Simulation summary

the HCOOH* → CHOH* + O* step on ruthenium(10-15) carrying 2.4 preadsorbed N,N'-dimethylacetamidinate (Me-amd) ligands per nm² (1.69 nm² cell, Me-amd: N,N'-dimethylacetamidinate) was studied in harmonic transition-state theory on optB88-vdW//rev-vdW-DF2 (remark: the same calculation in rev-vdW-DF2 missed its lab check on clean surfaces' barriers), where its log10 of the rate constant of the forward reaction in s⁻¹ at 200 °C equals 5.5, its log10 of the rate constant of the forward reaction in s⁻¹ at 300 °C equals 6.7, its log10 of the rate constant of the forward reaction in s⁻¹ at 400 °C equals 7.5 and its log10 of the reverse reaction rate per site in s⁻¹ at unit coverages and 300 °C equals 1.4.
Interstitial O next to a vacancy of Al in Os2Al3 (I4/mmm) (vacancy on the 2a Al site) was studied in PBEsol + defect scattering theory (remark: not checked against measurements; only metastable, as the same atoms are lower as a pair), where its Δρ0,avg/c in the dilute limit equals 60.1 μΩ cm per at.%.